First-principles data

## Ni-Cu compound Ni₃Cu₇ (C2/m, no. 12)
PET-OMat-S (machine-learned potential) results
volume per atom: 11.4 Å^3/atom

## Sc5Co4Ga (P4/mmm), +2.4% uniaxial strain along [100]
PBEsol results
volume per atom: 15.4 Å^3/atom

## CS₂ (Pbcn, no. 60)
vdW-DF3-opt2 results
remark: doubtful
effective mass of electrons: 1.71 mₑ

## Hf-Sn compound HfSn₂ (Cmcm, no. 63), +4.5% shear deformation between [001] and [010]
MS2 results
reflectivity at 589 nm: 58.46 %
n at 589 nm: 4.039
extinction coefficient k at 589 nm: 3.674
n at 193 nm: 0.959
extinction coefficient k at 193 nm: 2.828

## calcium indium selenide (CaIn₂Se₄) (P-42m, no. 111)
HSE06 results
E_form: -1.02 eV/atom

## D03 AlFe₃
r²SCAN results
remark: doubtful
volume per atom: 12.1 Å^3/atom

## Ge2SnSSe2 (Imm2)
PBEsol results
remark: doubtful: it relaxed to a cell whose proportions differ from the given one's by over 8%
E_form: -0.30 eV/atom

## Ru₂BaGeP (I4mm, no. 107)
r²SCAN results
B_0: 78 GPa

## rhenium telluride (ReTe₂) (P6₃/mmc, no. 194)
vdW-DF-cx results
DOS within ~0.2 eV of E_F: 1.003 states/eV per atom

## Fe-Pt-Ni compound Fe₅Pt₄Ni (P4/mmm, no. 123), [001] axis strained uniaxially by -0.75%
BEEF-vdW results
magnetic moment: 1.62 μB per atom

## iron aluminum oxide (FeAlO₄) (P2₁/c, no. 14)
MACE-MPA-0 (machine-learned potential) results
remark: not the ground state
G_VRH: 69.44 GPa
E_VRH: 177.9 GPa
Poisson's ratio ν_H in the Hill approximation: 0.281
isotropic aggregate V_P: 7.377 km/s
aggregate shear-wave velocity V_S: 4.072 km/s
Debye characteristic temperature from elastic data: 633.4 K

## Sc2NbSb (Ama2)
PBEsol results
theoretical bandgap energy: 0.00 eV

## sodium lanthanum zirconium oxide (NaLaZr₂O₆) (Pmn2₁, no. 31)
MACE-MPA-0 (machine-learned potential) results
remark: without LO-TO splitting
maximum zone-center phonon frequency (no LO-TO splitting): 715 cm⁻¹

## Ca3FeNb2O9 (P-3m1)
r²SCAN results
lattice constant a: 5.586 angstrom
c lattice constant: 6.866 angstrom
volumetric mass density: 4.527 g/cm3
average nearest-neighbor distance ⟨d_NN⟩: 2.114 angstrom

## MgHg2S3 (Cm), Imm2 order
PBEsol results
strong-absorption onset (α = 10 μm⁻¹): 2.101 eV
reflectivity at 589 nm: 26.36 %
n at 589 nm: 3.028
extinction coefficient k at 589 nm: 0.471
n at 193 nm: 2.326
extinction coefficient k at 193 nm: 1.540

## CdAgPS₄ (I-4, no. 82)
LDA results
remark: doubtful: it includes the strain energy of another functional's geometry
E_form: -0.37 eV/atom